Q: What does BEEF-vdW give for tetragonal MnNi3 (space group I4/mmm, no. 139) (remark: not the ground state)?
A: The density of states within about 0.2 eV of the Fermi level is 1.548 states/eV per atom, the mean Fermi velocity is 1.618 10⁵ m/s, the spin polarisation near the Fermi level is -8.13 % and the largest spin moment on one atom is 3.030 μB.
In experiments on MnNi3 (Pm-3m), the ordered moment is 3.15 μB (for Mn, atomically ordered alloy, approximate value).

Task: estimate the BEEF-vdW result for a (010) slab of orthorhombic Pt5NiGeSi2 (space group Amm2, no. 38) (slab thickness = 11.5 Å).
Answer: density of states within about 0.2 eV of the Fermi level 0.269 states/eV per atom

Q: What does DFT (r2SCAN) give for a (10-10) film of HfZr2C3 (about 11 Å thick ({211} on the underlying cubic axes))?
A: The density of states within about 0.2 eV of the Fermi level is 0.410 states/eV per atom.

Task: estimate the DFT (PBEsol) result for Sr3Pd2Ge4 (space group C2/m).
Answer: density of states within about 0.2 eV of the Fermi level 0.444 states/eV per atom, shear modulus (Hill average) 28.50 GPa, Young's modulus (Hill average) 74.01 GPa, Poisson's ratio (Hill average) 0.298, longitudinal speed of sound in a polycrystal 4.101 km/s and transverse speed of sound in a polycrystal 2.199 km/s